At the r²SCAN, of the electrons alone, at long wavelengths level, NaSrP (space group #189) shows an optical birefringence of 0.009 and a refr. index of 2.590.

According to HSE06, Ge3Si2As (space group #166) has a calculated minimum direct band gap of 0.52 eV.